Computed values

DFT (PBEsol) run on SiGe5 (100) surface (space group I-4m2), H-passivated thin film, t = 6.0 Å finished: E_surf with the bulk solid and H2 molecules as reference states = 0.331 J m-2
DFT (PBEsol) run on CoNi3Si8 (space group Cmmm), Ge substituting for Si (next to 2 Co, 2 Ni and 6 Si), 12.5% Ge finished: a = 7.635 Å, lattice parameter b = 10.74 Å, length of lattice vector c = 3.821 Å, avg. dopant–NN distance (10 neighbors) = 2.561 Å, relative change in volume per atom = 2.184 %
DFT (PBE) run on HfZrNbGeO8 (space group P222) finished: volumetric mass density = 7.203 g/cc, avg. NN distance rNN = 1.941 Å, a = 4.977 Å, lattice parameter b = 5.089 Å, length of lattice vector c = 5.126 Å, average bond length from Nb to its 4 closest atoms = 2.006 Å
PW91 run on HfTi2C3 (space group P-3m1) finished: density of states within about 0.4 eV of the Fermi energy = 0.161 states/eV per atom
PBE+SOC run on NbSiAs (100) surface (space group P4/nmm), 7.0-Å-thick slab finished: vacuum work function = 4.45 eV
MACE-MPA-0 (machine-learned potential) run on γ-TeO2 (space group P212121), (010) surface, 5.1 Å film finished: γ_surf = 0.35 J m-2
PET-OMat-S (machine-learned potential) run on GaBNSb (11-20) surface (space group R3m), 5.2-Å-thick slab finished: γ_surf = 0.45 J m-2
HSE06 hybrid DFT run on HfTiS4 (space group Pc), neutral antisite Hf on the Ti sublattice (Hf_Ti), 24-site supercell finished: calculated largest Eg near the Fermi energy = 1.427 eV, calculated energy of the lowest unoccupied state relative to the highest occupied state = 1.427 eV
DFT (PBEsol) run on ZrSiC2 (space group P63mc), neutral C-site vacancy (V_C) (4-fold site), 32-site supercell (remark: doubtful: the moment doesn't fit the electron count, so bands are partly filled on this k-mesh) finished: net spin magnetic moment per cell = 0.561 μB, largest local magnetic moment (spin contribution) = 0.043 μB
DFT-LDA run on scandium diboride (space group Cmmm) finished: density of states within about 0.4 eV of the Fermi energy = 0.298 states/eV per atom
SevenNet-l3i5 (machine-learned potential) run on HfVO4 (space group Cmmm) finished: volume = 11.5 Å^3/atom
r2SCAN meta-GGA run on BaAgAs (11-20) surface (space group P63/mmc), 4.5-Å-thick slab finished: electron affinity = 2.44 eV